When Al2NP [R3m] (+1% uniaxial strain along [11-20]) is calculated with PBE+D3(BJ), the mean atomic volume is 14.9 Å3/atom. When Hf3TiO8 [Cmmm] (on the lattice of Hf3ZrO8) is calculated with SCAN, the computed direct band gap is 1.970 eV. When 4H-ZnS is calculated with DFT (PBEsol), the hole effective mass m_h* harmonically averaged over directions is 0.391 m0. In experiments on ZnS (phase not stated), the hole mass is 0.58 m_e (300 K, zincblende and wurtzite not distinguished). We ran DFT (PBEsol) on orthorhombic SnWO4 ((100) biaxial strain, ε = +1%) and found that its E_strained − E_unstrained is 1.209 meV per atom and its half-trace of the in-plane stress tensor (compression negative) is 1.730 GPa. When WTaTiSi6 [P2] is calculated with r2SCAN meta-GGA, the mean atomic volume is 13.9 Å3/atom. We ran DFT (PBEsol) on NbGeSb [P4/nmm] (+1.5% uniaxial strain along [110]) and found that its a-axis lattice constant is 3.724 Å, its cell length c is 8.161 Å, its mass per unit volume is 8.429 g/cm3, its average nearest-neighbor distance is 2.734 Å, its shortest Ge–X distance (X in the first shell) is 2.613 Å and its longest Ge bond length in the first coordination shell is 2.736 Å. We ran DFT (PBEsol) on TiZrPb2O6 [I4/m] and found that its mean atomic volume is 13.0 Å3/atom. We ran rVV10 on InBN2 [Cm] and found that its formation energy per atom is -0.01 eV per atom. We ran DFT (PBE) on ScYO3 [R-3c] (at 10 GPa) and found that its a-axis lattice constant is 5.674 Å, its cell length c is 14.26 Å, its mass per unit volume is 4.557 g/cm3, its average nearest-neighbor distance is 2.005 Å, its shortest O–X distance (X in the first shell) is 1.954 Å and its longest O bond length in the first coordination shell is 1.954 Å. Experimentally, ScYO3 (perovskite, Pnma) at ambient pressure has a density of 4.931 g/cm³ (from unit-cell volume). When AlGa2InO6 [Cm] (+1.5% biaxial strain parallel to (010), zero out-of-plane strain) is calculated with HSE06@PBE, the computed direct band gap is 3.438 eV. When Al2Ta7TiC6 [P3m1] (-1.5% biaxial strain parallel to (0001), zero out-of-plane strain) is calculated with DFT (PBEsol), the DOS near E_F (about ±0.4 eV) is 0.244 states/eV per atom, the E_strained − E_unstrained is 11.50 meV per atom and the half-trace of the in-plane stress tensor (compression negative) is -9.808 GPa. When MnKCsO3 [Cmcm] is calculated with PBE+U, the formation energy per atom is -1.78 eV per atom. We ran PET-OMAD-S (machine-learned potential) on NbScO4 [P-4m2] (pressure: 5 GPa) and found that its mean atomic volume is 10.2 Å3/atom. We ran r2SCAN meta-GGA on WNb2C3 [P-3m1] (+2% biaxial strain in the (0001) plane, other dimensions held) and found that its DOS near E_F (about ±0.2 eV) is 0.412 states/eV per atom. We ran RPBE on MnFe2CoNi8 [Pmm2] (-1.2% uniaxial strain along [010]) and found that its DOS near E_F (about ±0.4 eV) is 0.793 states/eV per atom, its spin polarization around the Fermi energy is -41.96 % and its largest local spin magnetic moment μ_spin is 3.376 Bohr magnetons. When Mn2SrBaO6 [P-6m2] (ferromagnetic) is calculated with r2SCAN meta-GGA, the mean atomic volume is 13.1 Å3/atom.